Calculated properties

At the G0W0@ωB97X-D3(BJ)//ωB97X-D3(BJ) level, gaseous SnF2(OH)2 (name: difluorodihydroxotin) (remark: not checked against measurements) shows a negative of the energy of occupied level 2 relative to vacuum, counted from the highest, degenerate levels grouped of 13.8 eV, a negative of the energy of occupied level 3 relative to vacuum, counted from the highest, degenerate levels grouped of 15.0 eV, a negative of the energy of occupied level 4 relative to vacuum, counted from the highest, degenerate levels grouped of 15.5 eV, a negative of the energy of occupied level 5 relative to vacuum, counted from the highest, degenerate levels grouped of 16.1 eV, a negative of the energy of occupied level 6 relative to vacuum, counted from the highest, degenerate levels grouped of 17.3 eV and a negative of the energy of occupied level 7 relative to vacuum, counted from the highest, degenerate levels grouped of 17.5 eV.
According to G0W0@ωB97X-D3(BJ)//ωB97X-D3(BJ), gaseous PbCl2 (name: lead dichloride) (remark: not checked against measurements) has a negative of the energy of occupied level 2 relative to vacuum, counted from the highest, degenerate levels grouped of 11.1 eV, a negative of the energy of occupied level 3 relative to vacuum, counted from the highest, degenerate levels grouped of 11.7 eV, a negative of the energy of occupied level 4 relative to vacuum, counted from the highest, degenerate levels grouped of 12.4 eV, a negative of the energy of occupied level 5 relative to vacuum, counted from the highest, degenerate levels grouped of 16.9 eV, a negative of the energy of occupied level 6 relative to vacuum, counted from the highest, degenerate levels grouped of 23.9 eV and a negative of the energy of occupied level 7 relative to vacuum, counted from the highest, degenerate levels grouped of 24.4 eV.
According to G0W0@ωB97X-D3(BJ)//ωB97X-D3(BJ), gaseous GaF(OH)2 (name: fluorodihydroxogallium) (remark: not checked against measurements) has a negative of the energy of occupied level 2 relative to vacuum, counted from the highest, degenerate levels grouped of 12.9 eV, a negative of the energy of occupied level 3 relative to vacuum, counted from the highest, degenerate levels grouped of 13.1 eV, a negative of the energy of occupied level 4 relative to vacuum, counted from the highest, degenerate levels grouped of 13.2 eV, a negative of the energy of occupied level 5 relative to vacuum, counted from the highest, degenerate levels grouped of 14.8 eV, a negative of the energy of occupied level 6 relative to vacuum, counted from the highest, degenerate levels grouped of 16.2 eV and a negative of the energy of occupied level 7 relative to vacuum, counted from the highest, degenerate levels grouped of 16.6 eV.
According to G0W0@ωB97X-D3(BJ)//ωB97X-D3(BJ), gaseous GaMe2F (name: fluorodimethylgallium) (remark: not checked against measurements) has a negative of the energy of occupied level 2 relative to vacuum, counted from the highest, degenerate levels grouped of 12.4 eV, a negative of the energy of occupied level 3 relative to vacuum, counted from the highest, degenerate levels grouped of 13.4 eV, a negative of the energy of occupied level 4 relative to vacuum, counted from the highest, degenerate levels grouped of 14.5 eV, a negative of the energy of occupied level 5 relative to vacuum, counted from the highest, degenerate levels grouped of 15.5 eV, a negative of the energy of occupied level 6 relative to vacuum, counted from the highest, degenerate levels grouped of 22.4 eV and a negative of the energy of occupied level 7 relative to vacuum, counted from the highest, degenerate levels grouped of 22.6 eV.
At the G0W0@ωB97X-D3(BJ)//ωB97X-D3(BJ) level, gaseous Sb(NMe2)3 (name: tris(dimethylamido)antimony) (remark: not checked against measurements) shows a negative of the energy of occupied level 2 relative to vacuum, counted from the highest, degenerate levels grouped of 7.9 eV, a negative of the energy of occupied level 3 relative to vacuum, counted from the highest, degenerate levels grouped of 8.8 eV, a negative of the energy of occupied level 4 relative to vacuum, counted from the highest, degenerate levels grouped of 9.9 eV, a negative of the energy of occupied level 5 relative to vacuum, counted from the highest, degenerate levels grouped of 11.3 eV, a negative of the energy of occupied level 6 relative to vacuum, counted from the highest, degenerate levels grouped of 11.7 eV and a negative of the energy of occupied level 7 relative to vacuum, counted from the highest, degenerate levels grouped of 12.7 eV.
At the G0W0@ωB97X-D3(BJ)//ωB97X-D3(BJ) level, gaseous ZnMe(dmae) (name: (2-dimethylaminoethoxo)(methyl)zinc) (remark: not checked against measurements) shows a negative of the energy of occupied level 2 relative to vacuum, counted from the highest, degenerate levels grouped of 9.3 eV, a negative of the energy of occupied level 3 relative to vacuum, counted from the highest, degenerate levels grouped of 9.4 eV, a negative of the energy of occupied level 4 relative to vacuum, counted from the highest, degenerate levels grouped of 10.8 eV, a negative of the energy of occupied level 5 relative to vacuum, counted from the highest, degenerate levels grouped of 13.0 eV, a negative of the energy of occupied level 6 relative to vacuum, counted from the highest, degenerate levels grouped of 13.1 eV and a negative of the energy of occupied level 7 relative to vacuum, counted from the highest, degenerate levels grouped of 13.5 eV.
According to G0W0@ωB97X-D3(BJ)//ωB97X-D3(BJ), gaseous ZnEt(iBu) (name: ethyl(isobutyl)zinc) (remark: not checked against measurements) has a negative of the energy of occupied level 2 relative to vacuum, counted from the highest, degenerate levels grouped of 10.6 eV, a negative of the energy of occupied level 3 relative to vacuum, counted from the highest, degenerate levels grouped of 11.6 eV, a negative of the energy of occupied level 4 relative to vacuum, counted from the highest, degenerate levels grouped of 12.1 eV, a negative of the energy of occupied level 5 relative to vacuum, counted from the highest, degenerate levels grouped of 12.3 eV, a negative of the energy of occupied level 6 relative to vacuum, counted from the highest, degenerate levels grouped of 12.5 eV and a negative of the energy of occupied level 7 relative to vacuum, counted from the highest, degenerate levels grouped of 12.9 eV.